Computed values

| Crystal | System | Method | Remark | net unpaired spin inside the atomic Voronoi polyhedron [electrons] | Local s-channel spin population (PAW-sphere projection) [electrons] | Site-projected net spin of p character (PAW sphere) [electrons] |
|---|---|---|---|---|---|---|
| c-Si | Siᵢ–Ge_Si center, charge +1, spin 1/2, about Cs symmetry, nucleus: Si with 4 Si at 2.35 to 2.37 Å, 4.48 Å from the atom with the most spin, mean of 2 alike | DFT-HSE06 | this charge is never the stable one | 0.026 | 0.007 | 0.008 |